[DFT-LDA] Zr2Hf3S4Se6, two-dimensional structure: ionization energy = 6.02 eV
[HSE] ZnAgPd3 (C2/m, No. 12), V_Ag^0, 30 atoms per supercell, pure elements as reference (remark: doubtful: it includes the strain energy of another functional's geometry): defect formation energy = 1.40 eV
[SevenNet-l3i5 (machine-learned potential)] AuRh2La2 (P4/mbm, No. 127): elastic constant C44 = 11.26 GPa, Poisson's ratio (Hill average) = 0.416, longitudinal speed of sound in a polycrystal = 3.289 km/s, transverse speed of sound in a polycrystal = 1.249 km/s, elastic Debye temperature = 148.8 K
[DFT-LDA] Mg3Au2In4 (C2/m) (remark: doubtful: it includes the strain energy of another functional's geometry): energy of formation = -0.28 eV/atom